First-principles data

Compound  Symmetry  Case  Method  Fraction of bulk bonds broken in the ideal cut (bond cutoff 3.51 Å) [%]  Ratio of undercoordinated to total atoms N$_{uc}$/N$_{tot}$ for the ideal bulk truncation [%]
ScAl  Pm-3m, cubic  freestanding [111]-oriented nanowire, 0.77 nm in diameter,, wire stoichiometry Al$_7$Sc$_7$, 14 atoms in the 1D unit cell  r²SCAN  37  86